| compound | symmetry | case | theory | remark | result |
|---|---|---|---|---|---|
| adsorbate-free In0.5Ga0.5As(110) | - | etch step COF2(g) → COF (on 1 As) + F (on 1 In) (COF2 breaking its C-F bond), 1.46 nm² cell | RPBE//r2SCAN+rVV10 | not checked against measurements; the adsorbed state is a chemically bound adduct; the alloy is an ordered stand-in; the path starts from an adduct | pre-reaction adsorption energy (negative = favorable) 0.21 eV |
| HfO2 | Pca21 | Ti on Hf's site next to a vacancy of O, charge +1, spin 1/2, on the O site with 4 Hf at a mean 2.18 Å, about C1 symmetry, nucleus: Hf with 7 O at 2.03 to 2.26 Å, 3.36 Å from the atom with the most spin | HSE06 | hardly checked against measurements for such a metal; the electron may be partly the host's own; the isotropic part lacks core polarization | ¹⁷⁷Hf principal hyperfine coupling constant (smallest in magnitude) 9.90 MHz; intermediate-magnitude principal value of the ¹⁷⁷Hf hyperfine tensor 10.5 MHz; hafnium-177 hyperfine interaction tensor eigenvalue farthest from zero 11.1 MHz |